First-principles data

At the DFT (r2SCAN) level, Ba7In10 [#166] (remark: metallic, and in good metals electrons carry most of the heat) shows a B/G ratio of 1.66, a compressional wave velocity of 3.02 km s⁻¹, a transverse elastic wave velocity v_t of 1.74 km s⁻¹, an average acoustic velocity of 1.94 km s⁻¹, a Debye temperature of 176 K and a κ_L,min of 0.34 W/mK.
At the r²SCAN+rVV10 level, BiSb7 [#6] (remark: metallic, and in good metals electrons carry most of the heat) shows a B/G ratio of 1.55, a compressional wave velocity of 3.20 km s⁻¹, a transverse elastic wave velocity v_t of 1.88 km s⁻¹, an average acoustic velocity of 2.09 km s⁻¹, a Debye temperature of 197 K and a κ_L,min of 0.39 W/mK.
At the DFT (r2SCAN) level, YCo2AlC [#63] (remark: metallic, and in good metals electrons carry most of the heat) shows a B/G ratio of 1.93, a compressional wave velocity of 6.47 km s⁻¹, a transverse elastic wave velocity v_t of 3.58 km s⁻¹, an average acoustic velocity of 3.99 km s⁻¹, a Debye temperature of 498 K and a κ_L,min of 1.3 W/mK.
According to DFT (r2SCAN), CaPdTeO6 [#163] has a B/G ratio of 2.01, a compressional wave velocity of 5.96 km s⁻¹, a transverse elastic wave velocity v_t of 3.26 km s⁻¹, an average acoustic velocity of 3.64 km s⁻¹, a Debye temperature of 461 K and a κ_L,min of 1.3 W/mK.
According to DFT (r2SCAN), KBa3IrO6 [R-3c] has a B/G ratio of 2.06, a compressional wave velocity of 4.48 km s⁻¹, a transverse elastic wave velocity v_t of 2.43 km s⁻¹, an average acoustic velocity of 2.72 km s⁻¹, a Debye temperature of 315 K and a κ_L,min of 0.79 W/mK.
At the DFT (r2SCAN) level, La2PdCu2 [C2/m] (remark: metallic, and in good metals electrons carry most of the heat) shows a B/G ratio of 3.54, a compressional wave velocity of 3.40 km s⁻¹, a transverse elastic wave velocity v_t of 1.54 km s⁻¹, an average acoustic velocity of 1.74 km s⁻¹, a Debye temperature of 181 K and a κ_L,min of 0.44 W/mK.
At the r²SCAN+rVV10 level, SrYCuTe2S [#63] shows a B/G ratio of 1.59, a compressional wave velocity of 4.19 km s⁻¹, a transverse elastic wave velocity v_t of 2.45 km s⁻¹, an average acoustic velocity of 2.72 km s⁻¹, a Debye temperature of 273 K and a κ_L,min of 0.57 W/mK.
According to r²SCAN+U, Sr2MoO4 [Pbca] has a B/G ratio of 2.43, a compressional wave velocity of 6.09 km s⁻¹, a transverse elastic wave velocity v_t of 3.14 km s⁻¹, an average acoustic velocity of 3.51 km s⁻¹, a Debye temperature of 429 K and a κ_L,min of 1.2 W/mK.
According to r²SCAN+rVV10, ZnGeSe2 [R3m] has a B/G ratio of 2.22, a compressional wave velocity of 3.87 km s⁻¹, a transverse elastic wave velocity v_t of 2.05 km s⁻¹, an average acoustic velocity of 2.29 km s⁻¹, a Debye temperature of 238 K and a κ_L,min of 0.54 W/mK.
At the r²SCAN+rVV10 level, ZrS2 [#186] shows a B/G ratio of 1.66, a compressional wave velocity of 4.23 km s⁻¹, a transverse elastic wave velocity v_t of 2.44 km s⁻¹, an average acoustic velocity of 2.71 km s⁻¹, a Debye temperature of 283 K and a κ_L,min of 0.62 W/mK.
At the r²SCAN+U level, BiCoIrO6 [#102] shows a B/G ratio of 2.24, a compressional wave velocity of 5.53 km s⁻¹, a transverse elastic wave velocity v_t of 2.93 km s⁻¹, an average acoustic velocity of 3.27 km s⁻¹, a Debye temperature of 428 K and a κ_L,min of 1.2 W/mK.
According to DFT (r2SCAN), Ta2V3Ga [R-3m] (remark: metallic, and in good metals electrons carry most of the heat) has a B/G ratio of 2.61, a compressional wave velocity of 5.24 km s⁻¹, a transverse elastic wave velocity v_t of 2.64 km s⁻¹, an average acoustic velocity of 2.96 km s⁻¹, a Debye temperature of 358 K and a κ_L,min of 0.97 W/mK.